First-principles data

According to PBEsol, monoclinic hafnium(IV) oxide (threefold O site) has a shortest O–O distance from this O site of 2.52 Å, a longitudinal force constant between O and its nearest O neighbour of 4.6 eV/Å², a 2nd shortest O–O distance from this O site of 2.56 Å and an O–O bond-stretching force constant k (2nd closest O atom) of 4.5 eV/Å².

According to harmonic transition-state theory on optB88-vdW//rev-vdW-DF2, Al(CH3)3* → Al(CH3)2* + CH3* on acac-precovered, Al-terminated θ-CuAl2(001) (2.2 acac/nm²) (1.83 nm² cell, acac: acetylacetonate) (remark: the same calculation in rev-vdW-DF2 missed its lab check on clean surfaces' barriers; the layer has a lower arrangement that the search missed; the layer rearranges into a higher form than its reference, and a lower one may exist; the barrier may be too low, as DFT didn't follow the whole path; getting through the layer probably has a higher barrier) has a log10 of the rate constant of the forward reaction in s⁻¹ at 200 °C of -2.4, a log10 of the rate constant of the forward reaction in s⁻¹ at 300 °C of -0.3, a log10 of the rate constant of the forward reaction in s⁻¹ at 400 °C of 1.1 and a log10 of the unblocked reaction probability per gas-surface encounter at 300 °C (no blocking by the layer) of -11.3.